First-principles data

Crystal	Symmetry	Case	Functional	Remark	Lowest eigenvalue of the elastic dipole tensor in charge state 0 (positive for lattice expansion) [eV]	Intermediate principal elastic dipole component, charge 0 (sign convention: positive = expansive) [eV]	Maximum eigenvalue of the elastic dipole tensor P_ij for q = 0 (positive = expansive) [eV]
monoclinic InGaZnO4 (IGZO)	P2/m, monoclinic	lithium incorporated on the zinc sublattice neighboring hafnium incorporated on the indium sublattice (Li_{Zn}–Hf_{In}), cation-ordered structure, lowest-energy configuration for each charge state	HSE06	not checked against measurements	-5.6	-4.5	-1.7